With the Boltzmann equation for a metal (on r²SCAN's electron-phonon coupling, with PBEsol's spin-orbit correction), we obtain for orthorhombic Y3As2Te (Immm) (spin-orbit: if heavy) a phonon-limited electrical resistivity at 300 K (r2SCAN, including any spin-orbit correction) of 19.98 μΩ cm, a ρph(300 K) along the best-conducting direction (r2SCAN, SOC-corrected where applicable) of 18.89 μΩ cm, a ρ_max/ρ_min over directions (r2SCAN, SOC-corrected where applicable) of 1.09, a r2SCAN electron mean free path at 300 K, including any spin-orbit correction of 11.7 nm, a Drude relaxation time at 300 K (r2SCAN, with any spin-orbit correction) of 15.2 fs and a ρ(300 K) for 8 nm × 8 nm wire (r2SCAN, SOC-corrected where applicable) of 36.6 μΩ cm. With the Boltzmann equation for a metal (on r²SCAN's electron-phonon coupling, with PBEsol's spin-orbit correction), we obtain for cubic thorium (Fm-3m) (spin-orbit: if heavy) a phonon-limited electrical resistivity at 300 K (r2SCAN, including any spin-orbit correction) of 14.10 μΩ cm, a ρph(300 K) along the best-conducting direction (r2SCAN, SOC-corrected where applicable) of 14.10 μΩ cm, a ρ_max/ρ_min over directions (r2SCAN, SOC-corrected where applicable) of 1.00, a r2SCAN electron mean free path at 300 K, including any spin-orbit correction of 6.6 nm, a Drude relaxation time at 300 K (r2SCAN, with any spin-orbit correction) of 8.9 fs and a ρ(300 K) for 8 nm × 8 nm wire (r2SCAN, SOC-corrected where applicable) of 25.0 μΩ cm. With phonons alone in r²SCAN, at 300 K, we obtain for hexagonal BaCuGa (P63/mmc) (spin-orbit: if heavy) a phonon-limited electrical resistivity at 300 K (r2SCAN, including any spin-orbit correction) of 45.42 μΩ cm and a r2SCAN electron mean free path at 300 K, including any spin-orbit correction of 3.7 nm. Calculations on tetragonal Li3Pd4 (I4/mmm) (spin-orbit: if heavy) with phonons alone in r²SCAN, at 300 K yield a phonon-limited electrical resistivity at 300 K (r2SCAN, including any spin-orbit correction) of 5.31 μΩ cm and a r2SCAN electron mean free path at 300 K, including any spin-orbit correction of 26.0 nm. Calculations on rhombohedral BaCu2Ge (R-3m) (spin-orbit: if heavy) with phonons alone in r²SCAN, at 300 K yield a phonon-limited electrical resistivity at 300 K (r2SCAN, including any spin-orbit correction) of 35.27 μΩ cm and a r2SCAN electron mean free path at 300 K, including any spin-orbit correction of 5.5 nm.